Within r2SCAN, an In atom (bonded to 6 O; 2.98 Å from the defect) at an O vacancy holding two H (charge +2; as one H on metal and a hydroxyl; the missing O was bonded to 1 In, 1 Ga and 1 Zn; nearest metals Zn at 1.9 Å, Ga at 2.0 Å, In at 2.5 Å, Ga at 2.7 Å and Ga at 3.1 Å) in amorphous form of InGaZnO4 (remark: such values missed their lab check, which had only other elements; a learned potential made the glass; the sign means little, as η is near 1) is found to have a quadrupole coupling constant C_Q of ¹¹⁵In of -167 MHz and an EFG asymmetry parameter η of 0.91.
Within LAK on r2SCAN geometries, an In atom (bonded to 6 O at 2.09 to 2.44 Å) in amorphous In-Ga-Zn oxide (In:Ga:Zn = 10:1:1) (defect-free, quenched sample 1) (remark: such values missed their lab check, which had only other elements; a learned potential made the glass) is found to have a quadrupole coupling constant C_Q of ¹¹⁵In of 260 MHz.
Within LAK on r2SCAN geometries, an In atom (bonded to 5 O; 3.77 Å from the defect) at interstitial H (charge -1; as H on metal; nearest metals Zn at 1.6 Å, Zn at 1.7 Å, Zn at 2.6 Å, Zn at 2.6 Å and Zn at 2.8 Å) in amorphous oxide of In and Zn in the atomic ratio 1:3 (remark: such values missed their lab check, which had only other elements; a learned potential made the glass; usually not the lowest form at this charge; includes a lasting rearrangement of the glass) is found to have a quadrupole coupling constant C_Q of ¹¹⁵In of -235 MHz.
An In atom (bonded to 5 O; 3.77 Å from the defect) at an O vacancy holding one H (charge -1; as H on metal; the missing O was bonded to 3 In and 1 Ga; nearest metals Ga at 1.6 Å, In at 2.3 Å, In at 2.6 Å, In at 3.0 Å and In at 3.6 Å) in amorphous oxide of In and Ga in the atomic ratio 3:1 was studied in HSE06 on r2SCAN geometries (remark: such values missed their lab check, which had only other elements; a learned potential made the glass; it may ionize in a larger cell; metals trap two of the electrons, and in HSE06 such forms are almost never as stable as charge +1), where its quadrupole coupling constant C_Q of ¹¹⁵In equals 254 MHz.
An In atom (bonded to 6 O; to 5 O without the defect; 3.60 Å from the defect) at an O vacancy (charge +2; the missing O was bonded to 2 In, 1 Ga and 1 Zn; nearest metals Ga at 2.3 Å, In at 2.3 Å, In at 2.5 Å, Zn at 2.7 Å and In at 3.6 Å) in amorphous indium gallium zinc oxide with an atomic ratio of In:Ga:Zn = 4:1:1 was studied in r2SCAN (remark: such values missed their lab check, which had only other elements; a learned potential made the glass; includes a lasting rearrangement of the glass), where its quadrupole coupling constant C_Q of ¹¹⁵In equals -170 MHz and its EFG asymmetry parameter η equals 0.84.
An In atom (bonded to 5 O at 2.07 to 2.19 Å) in amorphous In-Ga-Zn oxide (In:Ga:Zn = 1:1:2) (defect-free, quenched sample 3) was studied in r2SCAN (remark: such values missed their lab check, which had only other elements; a learned potential made the glass), where its quadrupole coupling constant C_Q of ¹¹⁵In equals 267 MHz and its EFG asymmetry parameter η equals 0.48.
Within r2SCAN with semicore states, an In atom (bonded to 6 O at 2.08 to 2.26 Å) in amorphous In-Ga-Zn oxide (In:Ga:Zn = 2:2:1) (defect-free, quenched sample 5) (remark: such values missed their lab check, which had only other elements; a learned potential made the glass) is found to have a quadrupole coupling constant C_Q of ¹¹⁵In of 182 MHz.
Within r2SCAN, an In atom (bonded to 5 O at 2.08 to 2.23 Å) in amorphous indium gallium zinc oxide with an atomic ratio of In:Ga:Zn = 3:1:2 (defect-free, quenched sample 4) (remark: such values missed their lab check, which had only other elements; a learned potential made the glass; the sign means little, as η is near 1) is found to have a quadrupole coupling constant C_Q of ¹¹⁵In of -142 MHz and an EFG asymmetry parameter η of 0.93.
An In atom (bonded to 6 O; to 5 O without the defect; 3.83 Å from the defect) at an O vacancy (charge 0; the missing O was bonded to 3 In; nearest metals In at 1.5 Å, In at 2.0 Å, In at 2.3 Å, In at 3.4 Å and In at 3.6 Å) in amorphous form of In2O3 was studied in r2SCAN (remark: such values missed their lab check, which had only other elements; a learned potential made the glass; it may ionize in a larger cell), where its quadrupole coupling constant C_Q of ¹¹⁵In equals -190 MHz and its EFG asymmetry parameter η equals 0.87.
Within r2SCAN, an In atom (neighbours O at 2.14, 2.16, 2.17, 2.25, 2.25 and 2.29 Å; nearest metal In at 3.08 Å; 2.72 Å from the defect) at interstitial H (charge +1; as a hydroxyl; nearest metals In at 2.6 Å, In at 2.7 Å, In at 2.7 Å, In at 2.8 Å and In at 3.0 Å) in amorphous oxide of In and Zn in the atomic ratio 5:1 (remark: such values missed their lab check, which had only other elements; a learned potential made the glass) is found to have a quadrupole coupling constant C_Q of ¹¹⁵In of 132 MHz and an EFG asymmetry parameter η of 0.77.
An In atom (bonded to 6 O; 3.17 Å from the defect) at interstitial H (charge -1; as a hydroxyl; nearest metals In at 2.6 Å, In at 2.8 Å, Zn at 2.8 Å, In at 2.9 Å and Zn at 3.0 Å) in amorphous indium gallium zinc oxide with an atomic ratio of In:Ga:Zn = 4:2:3 was studied in LAK on r2SCAN geometries (remark: such values missed their lab check, which had only other elements; a learned potential made the glass; it may ionize in a larger cell; metals trap two of the electrons, and in HSE06 such forms are almost never as stable as charge +1), where its quadrupole coupling constant C_Q of ¹¹⁵In equals 241 MHz.
An In atom (bonded to 6 O; 3.51 Å from the defect) at an O vacancy holding one H (charge +1; as H on metal; the missing O was bonded to 3 In and 1 Zn; nearest metals In at 2.0 Å, In at 2.2 Å, Zn at 2.2 Å, In at 2.7 Å and In at 3.5 Å) in amorphous indium gallium zinc oxide with an atomic ratio of In:Ga:Zn = 5:1:3 was studied in HSE06 on r2SCAN geometries (remark: such values missed their lab check, which had only other elements; a learned potential made the glass), where its quadrupole coupling constant C_Q of ¹¹⁵In equals -244 MHz.